Task: estimate the r²SCAN result for orthorhombic Pa₃Ni₄Si₄ (Immm, No. 71).
Answer: G 76 GPa and modulus of elasticity 197 GPa